Computed values

crystal & symmetry & system & theory & remark & result \\
\hline
hafnium oxide (HfO$_{2}$) & Pca2$_{1}$ & substitutional Al impurity at the Hf site complexed with a substitutional Ti impurity at the Hf site (AlHf–TiHf), charge 0, spin 1/2, about C1 symmetry, nucleus: O with 1 Al at 2.01 Å, 2 Hf at 2.05 to 2.17 Å and 1 O at 2.26 Å, 2.26 Å from the atom with the most spin & HSE06 & a lower, rearranged state exists; the electron may be partly the host's own & p-orbital spin population in the atom's PAW sphere 0.198 electrons \\
wurtzite AlN & P63mc & Sb on N's site, net spin 0 μB at charge +4 and 1 μB at charge +3, in a metastable form at charge +3 & HISS & one charge is never the lowest (negative U); the spin is unsure; a lower electronic state was found; an unsure charge correction; such values missed their lab check & Franck–Condon relaxation energy in charge state +4 after a vertical transition from charge state +3 1.04 eV; Huang-Rhys parameter for charge state +4, from the relaxed geometry of charge state +3 39; effective phonon energy ħΩ in charge state +4, along the +4/+3 configuration coordinate 23 meV; Franck–Condon relaxation energy in charge state +3 after a vertical transition from charge state +4 1.71 eV; Huang-Rhys parameter for charge state +3, from the relaxed geometry of charge state +4 76; effective phonon energy ħΩ in charge state +3, along the +4/+3 configuration coordinate 20 meV \\
reaction Sc(Me-amd)Cp2* → Sc(cyclo[CCHCHCHCH])(Me-amd)(Cp)* + H* on Al/Sc-terminated Al3Sc(111) precovered with 2.5 CH3CH(CH2)CH3 per nm² & - & 2.03 nm² cell, Me-amd: N,N'-dimethylacetamidinate & harmonic transition-state theory on r2SCAN+rVV10//rev-vdW-DF2 & the same calculation in rev-vdW-DF2 missed its lab check on clean surfaces' barriers; may be too fast, as any rise to the separated fragments isn't counted & log10 of the forward rate constant in s⁻¹ at 200 °C 0.2; log10 of the forward rate constant in s⁻¹ at 300 °C 2.5; log10 of the forward rate constant in s⁻¹ at 400 °C 4.1 \\
monoclinic gallium oxide & - & substitutional C impurity at the O site complexed with a substitutional Fe impurity at the Ga site (CO–FeGa), charge +3, spin 2, on the Ga site with 6 O at a mean 2.00 Å and the O site with 3 Ga at a mean 1.87 Å, about Cs symmetry, nucleus: O with 3 Ga at 1.87 to 2.09 Å and 1 Fe at 2.15 Å, 2.15 Å from the atom with the most spin & DD-PBE0 on HSE06 geometries & - & isotropic hyperfine parameter a for ¹⁷O -11.1 MHz; uniaxial hyperfine constant b of the oxygen-17 nucleus (A∥ = a + 2b) -2.68 MHz; nuclear quadrupole coupling constant of ¹⁷O 3.41 MHz; site spin magnetisation (Voronoi-cell integration) 0.057 electrons \\
a regular In-O bond near the interface of Al2O3 on cation-terminated In0.5Ga0.5As(001) & - & 0.5 Å into the amorphous Al2O3 from interface 1, the upper cation-terminated (001) face of In0.5Ga0.5As against Al2O3, total charge 0, reaction: In-O + H2O → In-OH + H-O & r²SCAN & one path at one site in one model; not checked against measurements & initial-state energy relative to the isolated neutral site and gas-phase H$_{2}$O 0.35 eV; E$_{TS}$ relative to neutral site + H$_{2}$O(g) 0.82 eV \\
clean W(110) surface & - & band of the W-O stretch of O bonded to C and two W (mixed with the skeletal bend at C bonded to O, Ru and three W; one mode per cell) at the reacting site after the step Ru(dmbd)(CO)3 → Ru(dmbd)(CO)2* + CO* (dmbd = 2,3-dimethylbutadiene), in-plane cell area of 1.1 nm² & PBEsol & the product may have lower forms & mean bond distance of the stretching bonds 2.225 Å \\
gaseous Ga(CF3)2 & - & name: bis(trifluoromethyl)gallium & binary-encounter-Bethe (BEB) theory on G0W0 levels//ωB97X-D3(BJ) & not checked against measurements & ⟨σ$_{ion}$ v⟩ for Maxwellian electrons at kT_e = 2 eV 1.3e-16 m³/s; ⟨σ$_{ion}$ v⟩ for Maxwellian electrons at kT_e = 3 eV 1.1e-15 m³/s; ⟨σ$_{ion}$ v⟩ for Maxwellian electrons at kT_e = 5 eV 8.9e-15 m³/s; ⟨σ$_{ion}$ v⟩ for Maxwellian electrons at kT_e = 10 eV 5.9e-14 m³/s \\
amorphous Ga-Zn oxide (Ga:Zn = 1:1) & - & Ga atom (bonded to 4 O; 3.05 Å from the defect) at an O vacancy (charge +2; the missing O was bonded to 4 Zn; nearest metals Zn at 1.8 Å, Zn at 2.1 Å, Zn at 2.4 Å, Zn at 2.5 Å and Ga at 3.0 Å) & HSE06 on r2SCAN geometries & such values missed their lab check; a learned potential made the glass & ⁷¹Ga C_Q -11.3 MHz \\